Compound	Symmetry	Case	Method	Remark	Highest-frequency Γ mode without LO–TO splitting [cm^-1]
orthorhombic La3NbO7	Cmcm, No. 63	-	r²SCAN	without LO-TO splitting	809
trigonal Sc3TiSn2N2	P3m1, No. 156	-	SevenNet-l3i5 (machine-learned potential)	without LO-TO splitting	399
orthorhombic Hf3Co4Ge4	Immm, No. 71	-	PBEsol	without LO-TO splitting	312
orthorhombic CTe2	Pbcn, No. 60	at 1 GPa	rVV10	without LO-TO splitting	1055